Calculated properties

Q: What does r²SCAN give for hafnium molybdenum tungsten nitride (Hf3Mo2WN6) [P-62m]?
A: The formation energy is -1.0 eV per atom.

Task: estimate the r2SCAN+D3(BJ) result for zinc cadmium mercury telluride (Zn2CdHg3Te6) [Cm] (remark: doubtful: it includes the strain energy of another functional's geometry).
Answer: formation energy -0.3 eV per atom

Q: What does PBE+D3(BJ) give for aluminum gallium nitride (AlGa3N4) [P3m1] (remark: doubtful: it includes the strain energy of another functional's geometry)?
A: The formation energy is -1.0 eV per atom.

Task: estimate the MACE-MPA-0 (machine-learned potential) result for sodium zinc cadmium sulfide (Na4ZnCdS4) [I222].
Answer: formation energy -0.9 eV per atom

Q: What does MACE-MPA-0 (machine-learned potential) give for TaSn2GeO8 [I-42m]?
A: The formation energy is -2.0 eV per atom.

Q: What does PET-OMAD-S (machine-learned potential) give for In4AsP3 [P-43m]?
A: The formation energy is -0.2 eV per atom.

Q: What does GGA-PBE give for Al2AsSb [R3m]?
A: The formation energy is -0.3 eV per atom.

Task: estimate the PET-OMAD-S (machine-learned potential) result for ZrTiN2 [P4/mmm].
Answer: formation energy -1.9 eV per atom

Task: estimate the PET-OMat-S (machine-learned potential) result for Hf3Zr3C2N4 [Pm].
Answer: formation energy -1.6 eV per atom

Q: What does r²SCAN give for defect chalcopyrite ZnIn2Te4?
A: The formation energy is -0.5 eV per atom.

Q: What does GGA-PBE give for TaNbAsP [Imm2] (remark: doubtful: it includes the strain energy of another functional's geometry)?
A: The formation energy is -0.8 eV per atom.

Task: estimate the LAK result for Ga4PBi2Sb [I-42m] (remark: doubtful: it includes the strain energy of another functional's geometry).
Answer: formation energy -0.2 eV per atom

Task: estimate the MACE-MPA-0 (machine-learned potential) result for TaNb2AlCN3 [Pmm2].
Answer: formation energy -0.8 eV per atom

Q: What does GGA-PBE give for tantalum niobium nitride (TaNbN) [P4/nmm]?
A: The formation energy is -0.7 eV per atom.

Task: estimate the LDA result for ZrTiSe3Te [Pm] (remark: doubtful: it includes the strain energy of another functional's geometry).
Answer: formation energy -1.1 eV per atom

Q: What does r2SCAN+D3(BJ) give for an atomically thin sheet of BiSbSe2Te [R3m] (1 layer thick)?
A: The formation energy is -0.2 eV per atom.